At the r2SCAN level, La2Pd3Zn6 (P-62m) shows a La 5d electron count per atom (filled states) of 2.3, a DOS-weighted average of E − E_F over occupied La 5d states of -2.49 eV, a La 4f electron count per atom (filled states) of 0.2, a DOS-weighted average of E − E_F over occupied La 4f states of -1.95 eV, a Pd 4d electron count per atom (filled states) of 9.4 and a DOS-weighted average of E − E_F over occupied Pd 4d states of -3.40 eV.
According to r2SCAN+rVV10, Ti4OS8Cl6 (C2/c, monoclinic) has a Ti 3d electron count per atom (filled states) of 2.4, a DOS-weighted average of E − E_VBM over occupied Ti 3d states of -2.35 eV, an O 2p electron count per atom (filled states) of 4.9, a DOS-weighted average of E − E_VBM over occupied O 2p states of -4.92 eV, a S 3p electron count per atom (filled states) of 4.1 and a DOS-weighted average of E − E_VBM over occupied S 3p states of -2.73 eV.
According to r2SCAN+rVV10, Ba3Sr3Sb2As4 (P-62m, hexagonal) has an avg. Bader vol. (Ba) of 30.9 Å3, an avg. Bader vol. (Sr) of 21.6 Å3, an avg. Bader vol. (Sb) of 50.4 Å3 and an avg. Bader vol. (As) of 41.4 Å3.
At the HSE06 level, C4H10Cl4S2Te (P2_1, monoclinic) shows a calculated energy gap of 3.1 eV.